Computed values

crystal; symmetry; case; functional; remark; result
alpha-quartz SiO2; #154; pair made of a H interstitial defect and a native O interstitial, charge +1, C1 symmetry, atom: the defect's H, with 1 O as neighbours; DFT (r2SCAN); -; "Einstein frequency along the stiffest axis (all other atoms fixed) 3037 cm⁻¹; middle principal Einstein frequency of the atom with the rest of the lattice held fixed 1459 cm⁻¹; Einstein wavenumber along the softest principal axis (all other atoms fixed) 684 cm⁻¹"
4H-SiC; -; pair made of F incorporated on the C sublattice and a Si vacancy, 4H polytype, charge -3, C1 symmetry, atom: the defect's F, with 1 Si as neighbours; RPBE at r2SCAN's lattice; -; Einstein frequency along the stiffest axis (all other atoms fixed) 585 cm⁻¹
monoclinic HfO2; #14; pair made of In incorporated on the Hf sublattice and a H interstitial defect, charge 0, C1 symmetry, atom: the defect's H, with 1 O and 1 Hf as neighbours; DFT (r2SCAN); -; "Einstein frequency along the stiffest axis (all other atoms fixed) 3472 cm⁻¹; middle principal Einstein frequency of the atom with the rest of the lattice held fixed 908 cm⁻¹; Einstein wavenumber along the softest principal axis (all other atoms fixed) 735 cm⁻¹"
diamond cubic Si; #227; pair made of a H interstitial defect and a N interstitial defect, charge 0, C1 symmetry, atom: the defect's H, with 1 N as neighbours; DFT (r2SCAN); the structure may be metastable in r2SCAN; "Einstein frequency along the stiffest axis (all other atoms fixed) 3272 cm⁻¹; middle principal Einstein frequency of the atom with the rest of the lattice held fixed 1220 cm⁻¹; Einstein wavenumber along the softest principal axis (all other atoms fixed) 281 cm⁻¹"
beta-Si3N4; -; Al incorporated on the Si sublattice, charge -1, Cs symmetry, atom: the defect's Al, with 4 N as neighbours; DFT (r2SCAN); -; "Einstein frequency along the stiffest axis (all other atoms fixed) 542 cm⁻¹; middle principal Einstein frequency of the atom with the rest of the lattice held fixed 516 cm⁻¹; Einstein wavenumber along the softest principal axis (all other atoms fixed) 490 cm⁻¹"